Computed values

With AMSET without the carriers' screening of phonons (r2SCAN's bands fitted to HSE06's, with spin-orbit coupling), we obtain for BiInS₃ (P2₁/m, no. 11) a μ_e (AMSET, 900 K) of 8 cm² V⁻¹ s⁻¹, a maximum n-type power factor at 900 K (AMSET) of 2.9 μW/(cm K²), an n-type Seebeck coefficient S (10¹⁹ cm⁻³, 900 K, AMSET) of -348 μV/K, a zT_max (n-type, 900 K, assumed κ_lat) of 0.23, a second-best-axis μ_n at 900 K computed with AMSET of 7 cm² V⁻¹ s⁻¹ and a Fröhlich scattering rate for electrons in the pristine material at 900 K of 324.5 per ps.